H in an interstitial site at the Σ5 (310)[001] symmetric tilt grain boundary of fcc Cu, GB coverage: 1 H/(0.20 nm²), loading: tension along the GB normal, T: 0 K, lateral lattice: fixed, bicrystal: 40 sites, min. width: 3.6 Å, GB spacing: 12 Å
functional: RPBE
remark: not checked against measurements; usually a few % past an instability
highest normal stress reached in ideal tensile deformation: 11.2 GPa